{"compound": "Y3RhGa3Si2 (yttrium rhodium gallium silicide)", "space_group": "P-62m", "method": "SOGGA", "cell volume per atom [Å3/atom]": 18.4}